Simulation summary

BrSbSe (R3m, no. 160) by HSE06+D3(BJ) => heat of formation -0.51 eV/atom
AsCoO₄ (C2/m, no. 12), -2.4% biaxial strain in the (100) plane by r2SCAN+D3(BJ) (remark: without LO-TO splitting) => highest-frequency Γ mode without LO–TO splitting 724 1/cm
Tl2ZnF4 (I4/mmm) by DFT (PBEsol) => heat of formation -1.96 eV/atom
NaAlSe2 (C2), +2.4% uniaxial strain along [010], other dimensions held by r2SCAN meta-GGA => strain energy Es 1.383 meV/atom, longitudinal stress in uniaxial tension (+) or compression (−) 0.488 GPa
hafnium silicide (Hf₂Si) (I4/mcm, no. 140), -1.2% biaxial strain in the (001) plane by r2SCAN meta-GGA => electronic DOS in a window of about ±0.2 eV centered on the Fermi energy 0.372 states/eV per atom, strain energy Es 5.606 meV/atom, average in-plane stress (tensile positive) -4.025 GPa
LiAgIn2Se3S (P1) by DFT (PBEsol) => direction-averaged hole mass mh (harmonic mean) 0.327 m_0, Hill shear modulus 14.30 GPa, VRH Young's modulus 38.58 GPa, highest Γ-point phonon frequency of the simulation cell 366.7 1/cm, formation energy referenced to the I4̄ phases of LiAgIn₂S₄ and LiAgIn₂Se₄ 1.097 meV/atom, Poisson's ratio (Voigt–Reuss–Hill average) 0.349
NaRhSSe (R3m) by N12 => lowest zone-centre optic mode frequency (negative when imaginary) 105.4 1/cm
graphite (C) (P6₃/mmc, no. 194), +1% uniaxial strain along [1-100] by r2SCAN+rVV10 => unit-cell edge length a 2.473 angstrom, unit-cell parameter c 6.680 angstrom, ρ 2.269 g/cc, mean nearest-neighbor separation 1.421 angstrom, shortest bond length from C to its first coordination sphere 1.421 angstrom, maximum first-shell C–neighbour separation r_max 1.430 angstrom; vs experiment: unstrained C (graphite (A9), P63/mmc): a = 2.46, c = 6.75 Å; unstrained C (graphite, P63/mmc): density 2.27 g/cm³
lead tin niobium oxide (Pb₂SnNbO₆) (R3m, no. 160) by SOGGA => electronic DOS in a window of about ±0.2 eV centered on the Fermi energy 0.284 states/eV per atom
tantalum molybdenum tungsten carbide (Ta₂MoWC₂) (P3m1, no. 156) by MACE-MPA-0 (machine-learned potential) (remark: without LO-TO splitting) => highest-frequency Γ mode without LO–TO splitting 528 1/cm
scandium zinc rhodium oxide (ScZnRhO₄) (Imma, no. 74), +0.75% biaxial strain in the (100) plane by DFT (PBEsol) (remark: without LO-TO splitting) => highest-frequency Γ mode without LO–TO splitting 632 1/cm
ScTaAl₄ intermetallic (F4̄3m, no. 216) by HSE06 hybrid DFT => lowest zone-centre optic mode frequency (negative when imaginary) 136.7 1/cm
potassium copper phosphide (K₃Cu₃P₂) (R3̄m, no. 166) by MACE-MPA-0 (machine-learned potential) => heat of formation -0.33 eV/atom
Mg3SeO2 (Cmc21) by DFT (PBEsol) => static dielectric constant 9.7
Na₆OS₂ (P3̄m1, no. 164) by r2SCAN+D4 => heat of formation -1.26 eV/atom
mercury arsenide (HgAs₂) (Fmmm, no. 69) by DFT-LDA (remark: doubtful: it includes the strain energy of another functional's geometry) => heat of formation 0.35 eV/atom
V2CdCl6 (C2/m) by SOGGA (remark: not the ground state) => magnetic moment 0.67 μ_B/atom
CrPtPdCu intermetallic (F222, no. 22) by HSE06 hybrid DFT => computed bandgap energy 0.00 eV
Ba2HfO4 (I4/mmm), on the lattice of Ba2GeO4 by r2SCAN meta-GGA => mean nearest-neighbor separation 2.163 angstrom, average distance from the Hf site to its 6 nearest neighbors 2.024 angstrom
Ag₂AlAsS₄ (P1, no. 1) by HSE06 hybrid DFT => computed bandgap energy 1.92 eV
Y₂Cu₂Sn intermetallic (Cmmm, no. 65) by HSE06 hybrid DFT => cell volume per atom 21.5 A^3/atom
Zr2Nb (I4/mmm) by HSE06 hybrid DFT => cell volume per atom 21.3 A^3/atom
Ti2GaN (R-3m), at 5 GPa by TM => computed bandgap energy 0.00 eV
ZrCoZn (Cmcm), +1.6% uniaxial strain along [001] by HSE06 hybrid DFT => computed bandgap energy 0.00 eV
Zn₃Ga intermetallic (P1̄, no. 2) by DFT (PBEsol) => electronic DOS in a window of about ±0.4 eV centered on the Fermi energy 0.269 states/eV per atom, highest Γ-point phonon frequency of the simulation cell 223.0 1/cm
Ti3W2Al (P4/mmm) by r2SCAN meta-GGA => electronic DOS in a window of about ±0.2 eV centered on the Fermi energy 0.874 states/eV per atom, isotropically averaged Drude plasma energy 5.078 eV, Drude ħω_p (ab-plane component) 6.009 eV, c-axis Drude plasma frequency 2.266 eV, directionally averaged resistivity–mean free path product 8.529 10⁻¹⁶ Ω m², ρ0λ within the basal plane 6.100 10⁻¹⁶ Ω m²
Al₄AsS₃ (I4/mmm, no. 139), +3.6% uniaxial strain along [001], other dimensions held by HSEsol => lowest zone-centre optic mode frequency (negative when imaginary) -111.1 1/cm
Ge₆PbSi (I4̄, no. 82), +3% biaxial strain in the (001) plane by r2SCAN+SOC => electronic DOS in a window of about ±0.2 eV centered on the Fermi energy 0.024 states/eV per atom, strain energy Es 15.14 meV/atom, average in-plane stress (tensile positive) 3.173 GPa
Hg₂Mg₄SSe₄Te (Cm, no. 8) by HSE06 hybrid DFT => computed min. direct gap 1.386 eV
Mg₄IrAuSn₂ intermetallic (P6̄m2, no. 187) by r2SCAN meta-GGA => cell volume per atom 20.0 A^3/atom
Ac₂H₄S₂Sr (I4/mmm, no. 139) by PBEsol+D3(BJ)+SOC => cell volume per atom 17.0 A^3/atom
CNNbTa (P3̄m1, no. 164) by r2SCAN meta-GGA => heat of formation -0.70 eV/atom